crystal	space group	theory	remark	energy of mixing ΔE_mix (reference states: WMoTe4 and WZrTe4, both in space group Pmn21) [meV atom⁻¹]
W2ZrMoTe8	#6	optB88-vdW	doubtful: it includes the strain energy of another functional's geometry	13.39